First-principles data

the gas-phase activation of H2O by Cu(acac) to give the oxidative addition product CuH(acac)(OH) (acac: acetylacetonate) was studied in ωB97X-D3(BJ) (remark: a species has a lower, rearranged form), where its q_Hirshfeld(Cu) in the product equals 0.59 e.